Simulation summary

Q: What does HISS give for the point defect Al_Sn (site 1 of 3) in Sn3PtS5Te3 (Cm) (substitution level 1/6)?
A: The density of electronic states g(E) within roughly 0.4 eV on either side of the Fermi level is 0.099 states/eV per atom.

Q: What does DFT (r2SCAN) give for the neutral point defect V_Ta (next to 3 Mo, 4 Si and 8 Ta) in tantalum molybdenum silicide (Ta3MoSi2) (Fmm2) (36-atom supercell)?
A: The density of electronic states g(E) within roughly 0.4 eV on either side of the Fermi level is 0.611 states/eV per atom.

Q: What does hybrid DFT (HSE06) give for the point defect Mn_Co (9-fold site) in Y-Co-Zn compound Y6Co2Zn (Immm) (substitution level 1/8) (remark: doubtful: the cell isn't fully relaxed)?
A: The density of electronic states g(E) within roughly 0.4 eV on either side of the Fermi level is 0.756 states/eV per atom, the spin polarization near the Fermi level is -4.05 %, the net spin magnetisation per cell is 6.623 μB and the maximum spin magnetic moment on a single atom is 4.104 μB.

Q: What does DFT (r2SCAN) give for the neutral point defect V_P (site 1 of 2) in In3Ga3P2Sb4 (Cm) (36-atom supercell)?
A: The density of electronic states g(E) within roughly 0.4 eV on either side of the Fermi level is 0.222 states/eV per atom.

Task: estimate the DFT-PBEsol result for the point defect N_C (site 1 of 3) in titanium molybdenum carbide (Ti4MoC5) (R-3m) (substitution level 1/20).
Answer: density of electronic states g(E) within roughly 0.4 eV on either side of the Fermi level 0.288 states/eV per atom

Task: estimate the r2SCAN+D3(BJ) result for strontium ruthenium platinum germanide (Sr2RuPt3Ge4) (P-4m2).
Answer: density of electronic states g(E) within roughly 0.4 eV on either side of the Fermi level 0.395 states/eV per atom

Q: What does DFT-PBEsol give for a neutral As-on-W antisite in WAs2 (C2/m) (36-atom cell)?
A: The density of electronic states g(E) within roughly 0.4 eV on either side of the Fermi level is 0.384 states/eV per atom.

Q: What does DFT (r2SCAN) give for the neutral point defect N_i in Ir-Rh-Al compound IrRh2Al8 (P1) (33-atom supercell)?
A: The density of electronic states g(E) within roughly 0.4 eV on either side of the Fermi level is 0.279 states/eV per atom.

Q: What does DFT-PBEsol give for tantalum chromium selenide (Ta3CrSe8) (P-6m2) (remark: not the ground state)?
A: The density of electronic states g(E) within roughly 0.4 eV on either side of the Fermi level is 0.641 states/eV per atom, the spin polarization near the Fermi level is 15.61 % and the maximum spin magnetic moment on a single atom is 2.854 μB.

Task: estimate the DFT-PBEsol result for calcium ruthenium oxide (Ca2Ru3O8) (P1) (remark: doubtful: the moment doesn't fit the electron count, so bands are partly filled on this k-mesh).
Answer: density of electronic states g(E) within roughly 0.4 eV on either side of the Fermi level 0.504 states/eV per atom, spin polarization near the Fermi level 0.17 % and maximum spin magnetic moment on a single atom 0.808 μB

Task: estimate the DFT (r2SCAN) result for the neutral point defect V_Sb (8-fold site) in hafnium tin antimonide (Hf2SnSb3) (P-4m2) (24-atom supercell).
Answer: density of electronic states g(E) within roughly 0.4 eV on either side of the Fermi level 0.407 states/eV per atom

Task: estimate the mBEEF result for Ga3NPAs (Cm).
Answer: density of electronic states g(E) within roughly 0.4 eV on either side of the Fermi level 0.023 states/eV per atom

Q: What does r2SCAN-L give for the point defect Bi_Co in delafossite PdCoO2 (25% Bi doping)?
A: The density of electronic states g(E) within roughly 0.4 eV on either side of the Fermi level is 0.506 states/eV per atom.

Task: estimate the r2SCAN+SOC result for a neutral Pd-on-Zr antisite in ZrPdSb (Pnma) (24-atom cell).
Answer: density of electronic states g(E) within roughly 0.4 eV on either side of the Fermi level 0.437 states/eV per atom

Q: What does rVV10 give for the neutral point defect F_i in Hf4TaSe5Te5 (P3m1) (45-atom supercell) (remark: doubtful: the cells may differ in a second way, such as a distortion that only some of them made, so their differences needn't come from the stated change)?
A: The density of electronic states g(E) within roughly 0.4 eV on either side of the Fermi level is 0.298 states/eV per atom.

Task: estimate the DFT (LDA) result for TaMo3S7Se (P3m1).
Answer: density of electronic states g(E) within roughly 0.4 eV on either side of the Fermi level 0.194 states/eV per atom